We ran transition-state theory on RPBE//r2SCAN+rVV10 on the etch step *SbH + HF(g) → F (on 1 Ga) + *SbH-H (HF splitting its H-F bond; once the site has reacted with 1 HF) on GaSb(110) (clean surface) (lateral cell size: 1.58 nm²) (remark: not checked against measurements) and found that its log10(r/s⁻¹) for barrier crossing per vacant site from the gas at 1 Torr and 25 °C is -5.3, its log10(r/s⁻¹) for barrier crossing per vacant site from the gas at 1 Torr and 250 °C is -1.8, its log10(r/s⁻¹) for barrier crossing per vacant site from the gas at 1 Torr and 600 °C is 0.2, its log10 of the elementary-step rate constant in s⁻¹ from the adsorbed state at T = 25 °C is 1.3 and its log10 of the elementary-step rate constant in s⁻¹ from the adsorbed state at T = 250 °C is 6.4.
We ran optB88-vdW//rev-vdW-DF2 on SiH2I adsorbed on Co/Si-terminated CoSi(100) precovered with 0.6 iPr-dad per nm² (1.56 nm² cell, iPr-dad: 1,4-diisopropyl-1,4-diazabutadiene) (remark: the same calculation in rev-vdW-DF2 missed its lab check on clean surfaces) and found that its formation energy relative to SiH₄(g), HI(g) and H₂(g) is -2.70 eV.
We ran HSE06 ΔSCF on r2SCAN+rVV10 geometries on a Ti atom (in C9H21O3Ti; bonded to 3 O, and to 3 O of the surface) of the adsorbed product of the step O-H* + Ti(OiPr)4 → O-Ti(OiPr)3* + iPrOH on hydroxylated β-Ga2O3(010), with 5.8 terminal OH and 5.8 bridging OH per nm² (coverage 0.73 per nm²) (remark: its lab check passed, but had no case like this; its calibration, in a metal, may not carry over; the product may have lower forms; less sure for a transition metal in a compound) and found that its binding energy E_b of the titanium 2p3/2 level with respect to the vacuum level of the surface without adsorbates (calibrated to one measured line) is 463.25 eV.
We ran hybrid DFT (HSE06) on an In_P center in cubic InP in F4̄3m (spin magnetic moments of 1 and 0 μB in charge states -1 and -2, respectively) and found that its configuration coordinate displacement ΔQ for the -1/-2 transition is 3.09 amu^½ Å and its max. atomic displacement, -1/-2 is 0.11 Å.
When a surface Si atom (bonded to 3 Si, and to C of the adsorbate; 2.0 Å below the adsorbate-free surface's top heavy atom) beside reacted CF2 (turned into CClF2 (with Cl from the slab, on Si)) on Si(111) surface with each outermost Si atom capped by one Cl atom (surface coverage 0.87 nm⁻²) is calculated with PBEsol ΔSCF on r2SCAN+rVV10 geometries (remark: other products may be lower), the binding energy E_b of the silicon 2p3/2 level with respect to the vacuum level of the surface without adsorbates (calibrated to one measured line) is 105.40 eV and the Si 2p3/2 core-level shift with respect to the substrate line is 0.26 eV.
When Fe on Si's site in 4H-SiC in P63mc (on the hexagonal site of Si, net spin 4 μB at charge 0 and 5 μB at charge -1) is calculated with r2SCAN + one-dimensional multiphonon theory with HSE06 coupling (remark: other routes probably dominate; such values missed their lab check badly, and real capture can be far faster), the direct multiphonon-emission cross section for conduction-band electron capture at 300 K, q = 0 is 3.4e-24 cm².
We ran binary-encounter-Bethe (BEB) theory on G0W0 levels//ωB97X-D3(BJ) on gaseous Mo(CO)2 (name: dicarbonylmolybdenum) (remark: not checked against measurements; a ground state's spin is unsure) and found that its ⟨σ_ion v⟩ for Maxwellian electrons at kT_e = 2 eV is 1.3e-15 m³/s, its ⟨σ_ion v⟩ for Maxwellian electrons at kT_e = 3 eV is 6.5e-15 m³/s, its ⟨σ_ion v⟩ for Maxwellian electrons at kT_e = 5 eV is 2.9e-14 m³/s and its ⟨σ_ion v⟩ for Maxwellian electrons at kT_e = 10 eV is 1.1e-13 m³/s.
We ran HSE06 on r2SCAN geometries on a Zn atom (bonded to 4 O; 3.63 Å from the defect) at an O vacancy holding one H (charge +1; as H on metal; the missing O was bonded to 4 Zn; nearest metals Zn at 1.8 Å, Zn at 2.1 Å, Zn at 2.7 Å, Zn at 2.8 Å and Ga at 3.5 Å) in amorphous multicomponent oxide with In, Ga and Zn cations in a mole ratio of 1:3:6 (remark: such values missed their lab check; a learned potential made the glass) and found that its ⁶⁷Zn C_Q is 28.1 MHz.
We ran HISS on C_O + H near the interface of amorphous HfO₂ on amorphous InGaZn₄O₇ (within non-crystalline HfO₂, 0.2 Å from interface no. 1) (remark: one site in one model; includes a wider rearrangement of the stack; an unsure charge correction; its depth differs with its charge; the passivant doesn't stay bonded at the defect; not checked against measurements) and found that its binding energy E_b referenced to an isolated H atom, positive for a bound state, with the defect charge unchanged at +5 is 3.68 eV, its E_b(H) at E_F = E_V of a-InGaZn₄O₇ (vs. free H atom, E_b > 0 means bound) is 5.20 eV and its E_b(H) at E_F = midgap of a-InGaZn₄O₇ (vs. free H atom, E_b > 0 means bound) is 3.50 eV.
We ran r2SCAN+rVV10 on orthorhombic Pca2₁ Hf₀.₅Zr₀.₅O₂ ((011) film, -3% biaxial strain, Hf₁₆Zr₁₆O₆₄ SQS cell, homogeneous polarization switching with polar and spacer layers interchanged) and found that its mean displacement of the anion sublattice relative to the cation sublattice is 0.597 Å and its mean effective charge of an anion over its switching displacement is -2.00 e.
When an Al_Sc center in bixbyite O₃Sc₂ (Sc sublattice position coordinated by 6 O atoms, mean separation 2.12 Å, total spin magnetization 0 μB (charge state 0), 1 μB (charge state -1)) is calculated with DD-r2SCAN (remark: from an extrapolated curve; such barriers missed their lab check, and real ones can be far lower), the E_b,n (classical, CC diagram, q = 0 before capture) is 0.11 eV and the Marcus barrier for electron capture in charge state 0 is 0.11 eV.
We ran ωB97M-V/SMD//B3LYP-D4 on Si cluster model Si(SiH₃)(OH)₂-H undergoing Si-H oxidation by H₂SO₅ in water (3 extra explicit H2O, preassociated etchant at 1 mol/L, multistep oxidation) (remark: this method missed its lab check) and found that its ΔG‡ component at 25 °C from the electronic energy in vacuum is 30.1 kJ mol⁻¹, its contribution of implicit solvation to the free energy of activation at 25 °C is 19.5 kJ mol⁻¹, its zero-point energy contribution to the Gibbs free energy of activation at 25 °C is -3.1 kJ mol⁻¹, its thermal enthalpy component of the free energy barrier at 25 °C is 0.2 kJ mol⁻¹ and its −TΔS‡ at 25 °C is 50.2 kJ mol⁻¹.
When [Ce(C₄H₅O₆)(H₂O)₆]3+ in water (dodecahedral, singlet, ligand bound by 1 alcohol O and 1 carboxyl O, protonated at alcohol O and carboxyl O ×2; ligand, in any protonation state: L-tartrate) is calculated with ωB97M-V/SMD//B3LYP-D4 with no outer waters, the Wiberg bond order, Ce to the alcoholic O of the ligand is 1.31, the Wiberg bond index (WBI) for Ce–O(carboxyl) is 0.38, the lowest Ce–H2O bond order (Wiberg) is 0.38 and the Ce–H₂O Wiberg bond order (highest value) is 0.45.
When a single titanium atom adsorbed on the Si-terminated (110) facet of TiSi₂ in the C49 structure (top atoms rearranged into the most stable geometry found in the bulk-terminated surface cell) is calculated with RPBE (remark: the same calculation in r2SCAN missed its lab check on pure metals' adatoms; its lowest form is Si vacancy plus Ti on Si's site plus 2 × Si adatom; a lower path may exist; a lower form of the defect may exist; uses lower magnetic states in which it wasn't relaxed; another, rearranged cut of this plane is lower; this form of the face wouldn't be stable in equilibrium), the barrier height for migration crosswise to [001] is 1.51 eV, the diffusion activation energy Q = E_f + E_m across [001], stoichiometric crystal at 300 °C is 2.14 eV and the E_saddle (⊥ [001], relative to the unreconstructed defect) is 1.25 eV.
When the recoil ejection of O from the surface of reconstructed amorphous HfO₂ with F (O atom 2.49 Å below the topmost atom, with 2 O-Hf bonds to the surface, 13.32 eV recoil along the outward surface normal, 1.19 nm² cell, 0 K, single trajectory) is calculated with r2SCAN molecular dynamics (remark: a learned potential made the glass), the max. O restoring force is 6.16 eV/Å, the upward displacement of the O atom at maximum force is 1.42 Å, the zenith angle of the direction of travel as the ejected O clears the surface is 4 deg, the E_kin,∥(O) on clearing the surface is 0.01 eV, the kinetic energy of the substrate when O clears the surface is 0.58 eV and the largest substrate-atom displacement u_max at the instant the emitted O gets clear is 1.03 Å.
We ran LAK on r2SCAN geometries on an O atom (bonded to 1 In, 1 Ga and 1 Zn; 3.16 Å from the defect) at an O vacancy (charge +2; the missing O was bonded to 2 Ga and 2 Zn; nearest metals Ga at 2.1 Å, Zn at 2.2 Å, Zn at 2.5 Å, Ga at 2.6 Å and Ga at 3.4 Å) in amorphous In-Ga-Zn oxide (In:Ga:Zn = 1:2:1) (remark: such values missed their lab check; a learned potential made the glass) and found that its ¹⁷O quadrupole coupling constant (C_Q) is 4.00 MHz.